{"formula": "SnGeS₄", "sg": "P-42c, #112", "xc": "DFT-PBEsol", "lowest optical phonon frequency at Γ (imaginary shown as negative) [cm^-1]": 70.68}